DFT results

Sn2MoWO8 [Imm2] (1 + 1 superlattice) was studied in revTPSS, where its net moment equals 0.22 μB per atom.
Within DFT-r2SCAN, Mn4BC [Pbcm] (2 + 2 superlattice) (remark: doubtful: it includes the strain energy of another functional's geometry) is found to have an energy of formation of 0.17 eV per atom.
MoMnCoGa [F-43m] was studied in DFT-PBEsol, where its density equals 9.457 g/cm³, its mean distance to the nearest neighbour equals 2.517 Å, its lattice constant a equals 5.812 Å and its mean distance from Co to its 8 nearest neighbours equals 2.517 Å.
ZnCoPd$_6$ [P$\bar{6}$m2] (superlattice with a 1 + 1 repeat) was studied in SevenNet-l3i5 (machine-learned potential), where its energy of formation equals -0.14 eV per atom.
Within BLYP, L12 NbCo3 [Pm-3m] is found to have a density of states within about 0.4 eV of the Fermi level of 1.014 states/eV per atom.
Ca2PN3 [Cmc21] was studied in DFT-HSE06, where its calculated band gap equals 3.55 eV.
ZrPd$_2$Ga [P6$_3$/mmc] was studied in DFT-r2SCAN, where its density of states within about 0.4 eV of the Fermi level equals 0.517 states/eV per atom.
Within DFT-PBEsol, Sr$_3$MgSe$_4$ [P4/mmm] is found to have a volume of 27.8 Å³ per atom.